{"compound": "amorphous SiO2 with 1.4 free OH per nm²", "system": "ligand transfer O* + COCl2 → O-COCl* + Cl*, which hands Cl to a top Si atom (originally bonded to 4 O), 1.45 nm² cell", "method": "r2SCAN+rVV10", "remark": "one patch of a glass that a learned potential made; the site is in a strained three-membered ring; the surface is metastable, as it has a lower form", "Cl-Si distance at the transition state (a bond that the reaction forms) [Å]": 2.64, "C-O distance at the transition state (a bond that the reaction forms) [Å]": 1.50, "C-Cl distance at the transition state (a bond that the reaction breaks) [Å]": 2.21, "lower bound on the transition state's imaginary frequency [cm-1]": 154}
{"compound": "ordered Mg₀.₅Zn₀.₅Se", "space_group": "P-4m2", "system": "Pd_Mg, ordered alloy", "method": "HSE06", "highest stable charge [e]": 1, "lowest stable charge [e]": -1}
{"compound": "cubic In₂O₃", "system": "Zr_In-Fᵢ pair, charge +1, spin 1/2, on the In site with 6 O at a mean 2.19 Å, about C1 symmetry, nucleus: In with 6 O at 2.11 to 2.22 Å, 4.67 Å from the atom with the most spin", "method": "HSE06", "remark": "a lower, rearranged state exists", "quadrupole coupling eQVzz/h of ¹¹⁵In [MHz]": -105, "field-gradient asymmetry η": 0.87, "net spin on the atom (in its Voronoi cell) [electrons]": 0.000, "net s spin on the atom (in its PAW sphere) [electrons]": -0.001, "net d spin on the atom (in its PAW sphere) [electrons]": 0.001}
{"compound": "reaction Hf(CH3NCH2)(N(CH3)2)2(Cp)* → Hf(N(CH3)2)2(Cp)* + CH3NCH2* on Hf/N-terminated HfN(100)", "method": "harmonic transition-state theory on optB88-vdW//rev-vdW-DF2", "remark": "the same calculation in rev-vdW-DF2 missed its lab check on barriers; only an estimate, as no saddle converged", "log10 of the forward rate constant in s⁻¹ (200 °C)": 1.5, "log10 of the forward rate constant in s⁻¹ (300 °C)": 3.3, "log10 of the forward rate constant in s⁻¹ (400 °C)": 4.6, "log10 of the backward rate constant in s⁻¹ (300 °C, per site at unit coverages)": 2.8}
{"compound": "pristine (010) surface of β-Ga₂O₃", "system": "ordered monolayer of the sulfonic acid C6H6O3S (R-SO3H → RSO3* + H*, R = phenyl, H* on a surface anion)", "method": "rev-vdW-DF2", "remark": "not checked against measurements; the uncoated surface has a lower, rebuilt form; a small difference, which magnifies errors", "reaction energy per added molecule (on going from 1.46 to 2.91 per nm², negative if favourable) [eV]": -2.5, "reaction energy per added molecule (on going from 2.91 to 4.37 per nm², negative if favourable) [eV]": -2.1}
{"compound": "Al₃O₃N in non-crystalline form", "system": "reaction Al-O + H2 → Al-H + H-O of one molecule with one Al-O bond, at one 1.78 Å bond picked for a low product, with the attacked Al bonded to 4 O and 1 N, and the leaving O to 3 Al at angles of 131° and 134° to the bond", "method": "transition-state theory on r2SCAN+rVV10", "remark": "not checked against measurements; a learned potential made the glass; other bonds change too; rough, as the saddle's unstable mode wasn't resolved; the attacked bond doesn't fully break; no tunnelling or back reaction", "log10 of the prefactor in s⁻¹ (including the zero-point term, 25 °C)": 12.2, "log10 of the prefactor in s⁻¹ (including the zero-point term, 400 °C)": 12.4, "log10 of the prefactor in s⁻¹ (including the zero-point term, 900 °C)": 12.4}
{"compound": "Ga vacancy near the interface of SiO₂ on polar GaN", "system": "GaN (0001) Ga-face against SiO₂, interface 1, 6.0 Å into GaN, site bonded to 4 N", "method": "HSE06", "remark": "one site in one model; the defect moves or rebonds away from this site", "net spin moment (charge state +2) [μB]": 1, "shortest distance across the vacancy, N-N (charge state +2) [Å]": 1.41, "largest Hirshfeld spin of one atom, on N (charge state +2) [μB]": 0.43}
{"compound": "ferroelectric orthorhombic HfO₂", "system": "W_Hf, spin-1 center in the 0 charge state, symmetry close to C1", "method": "r2SCAN on HSE06 geometries", "remark": "the electron may be partly the host's own", "net spin on all the Hf atoms [electrons]": 0.08, "net spin on all the O atoms [electrons]": 0.43, "net spin on all the W atoms [electrons]": 1.49}
{"compound": "ligand exchange [Mo(OH)₄(H₂O)₂] + C₃H₄O₄ → [MoO(C₃H₂O₄)(H₂O)₃] + 2 H₂O in water", "system": "ligand, in any protonation state: malonate", "method": "PBE0-D3(BJ)/SMD//B3LYP-D4 with no outer waters", "remark": "not checked against measurements, and ωB97M-V/SMD's mean absolute error on binding constants is 9.3 log units", "log10 of the equilibrium constant at 25 °C": 8.4}
{"compound": "w-AlN", "system": "Ti_Al-Zr_Al pair, charge 0, spin 1, about Cs symmetry, nucleus: Zr with 5 N at 2.03 to 2.70 Å, part of the defect, 2.81 Å from the atom with the most spin", "method": "DD-PBE0 on HSE06 geometries", "remark": "hardly checked against measurements for such a metal; the ground state is unsure; the orbital term is left out, and may be large; the isotropic part lacks core polarization", "axial ⁹¹Zr hyperfine coupling b (A∥ = a + 2b) [MHz]": -4.87}
{"compound": "O interstitial near the Al₂SiO₅/GaN(0001) interface", "system": "3.1 Å into the amorphous Al2SiO5 from interface 2, the N face, (000-1), of GaN against Al2SiO5, bonded to 1 Al + 1 O at charge +1, bonded to 1 Al + 1 Si at charge -2", "method": "TASK", "remark": "one site in one model; shallow levels aren't counted; includes a wider rearrangement of the stack; the defect moves or rebonds away from this site", "stable charge with the Fermi level at the VBM of GaN [e]": 0.00, "stable charge with the Fermi level at the CBM of GaN [e]": -2}
{"compound": "dissociation of adsorbed SiH₃CH₃ into adsorbed SiH₂CH₃ and adsorbed H on the Si-terminated (011) surface of PtSi (b < a < c setting) precovered with 17.7 Pt per nm²", "system": "periodic surface cell of 1.58 square nanometres", "method": "RPBE//rev-vdW-DF2", "remark": "an adsorbed state may be short-lived; no saddle was found on the path; the top lies below the separated reactants or products", "energy of the proposed path's top above the separately adsorbed products [eV]": 0.86}
{"compound": "amorphous mixed oxide of indium, gallium and zinc in the atomic proportions 5:1:6", "system": "O atom (bonded to 2 In and 2 Zn; 3.85 Å from the defect) at interstitial H (charge -1; as H on metal; nearest metals Zn at 1.6 Å, In at 2.0 Å, In at 3.3 Å, In at 3.3 Å and Zn at 3.4 Å)", "method": "HSE06 on r2SCAN geometries", "remark": "such values missed their lab check; a learned potential made the glass; usually not the lowest form at this charge", "quadrupole coupling C_Q of ¹⁷O [MHz]": -2.67}
{"compound": "an extra Bi atom in amorphous Ta40W35Si25", "system": "relaxed from the largest voids, mean over sites", "method": "PBEsol on r2SCAN geometries", "remark": "not checked against measurements; a learned potential made the glass; the glass settled further at some sites", "solution energy (against bulk Bi) [eV]": 3.08}
{"compound": "H-passivated Si(100) (2×1), one H per dimer atom, after 3.4 per nm² of H-to-F exchange", "system": "one impact of a neutral 25 eV Ar atom, impinging normally, impact parameters 1.44 Å (F, 1.5 Å above the top) and 1.75 Å (Si, at the top), slab 0 K", "method": "r2SCAN molecular dynamics", "remark": "one trajectory, not a mean", "greatest recoil energy of any of the slab's F atoms [eV]": 3.83}
{"compound": "AlOs", "space_group": "Pm-3m", "system": "Pd_Os", "method": "r²SCAN", "remark": "not checked against measurements", "solution energy (against bulk Pd and bulk Os) [eV]": -1.17}